Simulation summary

PBEsol predicts that perovskite SrTiO₃ with 4 Sr replaced by Ba in a supercell of 8 formula units (one quasi-random cell, (110) film at 0% biaxial strain, space group Cc, pseudocubic axes a ≤ b) (remark: not checked against measurements; for one orientation of the dopants; omits the quantum motion that keeps real SrTiO3 non-polar; includes local shifts around the defects) has a mean polar displacement of Ti along a of 0.077 Å, a mean polar displacement of Ti along b of 0.077 Å and a mean polar displacement of Ti along c of 0.077 Å. LDA predicts that the anatase polymorph of TiO₂ doped substitutionally with 1 Sc (for Ti) and interstitially with 1 Li per 16 formula units (lowest-energy configuration found, zero stress, space group Pmm2, ideal anatase axes a ≤ b) (remark: not checked against measurements; includes local shifts around the defects) has a mean polar displacement of Ti along a of 0.000 Å, a mean polar displacement of Ti along b of 0.000 Å and a mean polar displacement of Ti along c of 0.002 Å. r²SCAN+rVV10 predicts that a rutile cell of 16 TiO₂ formula units in which 2 La and 1 W occupy Ti sites (lowest-energy configuration found, relaxed to zero stress, space group P1, parent rutile axes with a ≤ b) (remark: not checked against measurements; the rutile cell is partly reconstructed; the rutile cell can't hold a distortion that may lower it; undoped rutile TiO2 comes out much too soft; includes local shifts around the defects) has a mean polar displacement of Ti along a of 0.135 Å, a mean polar displacement of Ti along b of 0.130 Å and a mean polar displacement of Ti along c of 0.139 Å. PBEsol gives BaTiO₃ (perovskite, 8 f.u.) with Al-for-Ti substitution (×1) and interstitial H (×1) (lowest-energy configuration found, zero stress, space group P1, pseudocubic axes with a ≤ b ≤ c) (remark: not checked against measurements; includes local shifts around the defects) a mean polar displacement of Ti along a of 0.008 Å, a mean polar displacement of Ti along b of 0.095 Å and a mean polar displacement of Ti along c of 0.137 Å.